Simulation summary

According to r²SCAN shifted to the HSE06 gap, Na2PH (Cmcm) has a calculated onset–gap separation (E_onset − E_gap) of 0.02 eV, a direct absorption edge (α = 10 μm⁻¹) of 3.10 eV, an α at 589 nm (direct transitions only) of 0.00 per μm and an ideal solar conversion efficiency of a 0.5 micron thick PV cell without phonon-assisted absorption of 17.8 %. At the r²SCAN shifted to the HSE06 gap level, TcCuO4Br (P-1) shows a calculated onset–gap separation (E_onset − E_gap) of 0.10 eV, a direct absorption edge (α = 10 μm⁻¹) of 2.09 eV and an ideal solar conversion efficiency of a 0.5 micron thick PV cell without phonon-assisted absorption of 19.9 %. At the r²SCAN+rVV10 shifted to the HSE06 gap level, Sr3PoSe2 (P-3m1) shows a calculated onset–gap separation (E_onset − E_gap) of 0.56 eV, a direct absorption edge (α = 10 μm⁻¹) of 3.32 eV, an α at 589 nm (direct transitions only) of 0.00 per μm and an ideal solar conversion efficiency of a 0.5 micron thick PV cell without phonon-assisted absorption of 6.8 %. According to r²SCAN+rVV10 shifted to the HSE06 gap, PuRb3Cl7 (Cm) has a calculated onset–gap separation (E_onset − E_gap) of 0.23 eV, a direct absorption edge (α = 10 μm⁻¹) of 4.41 eV, an α at 589 nm (direct transitions only) of 0.55 per μm and an ideal solar conversion efficiency of a 0.5 micron thick PV cell without phonon-assisted absorption of 17.3 %. According to r²SCAN+rVV10 shifted to the HSE06 gap, NpI3 (Cmcm) has a calculated onset–gap separation (E_onset − E_gap) of 0.19 eV, a direct absorption edge (α = 10 μm⁻¹) of 2.80 eV, an α at 589 nm (direct transitions only) of 0.00 per μm and an ideal solar conversion efficiency of a 0.5 micron thick PV cell without phonon-assisted absorption of 7.5 %. At the r²SCAN+U shifted to the HSE06 gap level, IrFeLaO6 (P312) shows a calculated onset–gap separation (E_onset − E_gap) of 0.00 eV, a direct absorption edge (α = 10 μm⁻¹) of 1.77 eV, an α at 589 nm (direct transitions only) of 37 per μm and an ideal solar conversion efficiency of a 0.5 micron thick PV cell without phonon-assisted absorption of 31.3 %. According to r²SCAN shifted to the HSE06 gap, PdK3H3 (P42/mnm) has a calculated onset–gap separation (E_onset − E_gap) of 0.09 eV, a direct absorption edge (α = 10 μm⁻¹) of 2.74 eV, an α at 589 nm (direct transitions only) of 0.00 per μm and an ideal solar conversion efficiency of a 0.5 micron thick PV cell without phonon-assisted absorption of 10.7 %. At the r²SCAN+rVV10 shifted to the HSE06 gap level, C24H26Co (P-1) shows a calculated onset–gap separation (E_onset − E_gap) of 0.05 eV, a direct absorption edge (α = 10 μm⁻¹) of 3.57 eV, an α at 589 nm (direct transitions only) of 0.00 per μm and an ideal solar conversion efficiency of a 0.5 micron thick PV cell without phonon-assisted absorption of 3.9 %. At the r²SCAN+rVV10 shifted to the HSE06 gap level, MgPa2Sr3P6 (C2/m) shows a calculated onset–gap separation (E_onset − E_gap) of 0.20 eV, a direct absorption edge (α = 10 μm⁻¹) of 1.84 eV, an α at 589 nm (direct transitions only) of 34 per μm and an ideal solar conversion efficiency of a 0.5 micron thick PV cell without phonon-assisted absorption of 25.9 %. At the r²SCAN+rVV10 shifted to the HSE06 gap level, C22H30O6S2 (P-1) shows a calculated onset–gap separation (E_onset − E_gap) of 0.07 eV, a direct absorption edge (α = 10 μm⁻¹) of 2.78 eV, an α at 589 nm (direct transitions only) of 0.00 per μm and an ideal solar conversion efficiency of a 0.5 micron thick PV cell without phonon-assisted absorption of 4.7 %. According to r²SCAN+rVV10 shifted to the HSE06 gap, Bi2ZnCa2 (P21/c) has a calculated onset–gap separation (E_onset − E_gap) of 0.34 eV, a direct absorption edge (α = 10 μm⁻¹) of 1.52 eV, an α at 589 nm (direct transitions only) of 30 per μm and an ideal solar conversion efficiency of a 0.5 micron thick PV cell without phonon-assisted absorption of 15.9 %. At the r²SCAN+rVV10 shifted to the HSE06 gap level, RuNa2KCl6 (R3) shows a calculated onset–gap separation (E_onset − E_gap) of 0.03 eV, a direct absorption edge (α = 10 μm⁻¹) of 4.50 eV, an α at 589 nm (direct transitions only) of 0.00 per μm and an ideal solar conversion efficiency of a 0.5 micron thick PV cell without phonon-assisted absorption of 8.4 %.